First-principles data

Mo adatom on the bcc Mo(310) surface, in a larger cell of 156 sites, ideal cut; RPBE (remark: the same calculation in r2SCAN missed its lab check); migration energy along [001] 1.50 eV; migration barrier across [001] 2.12 eV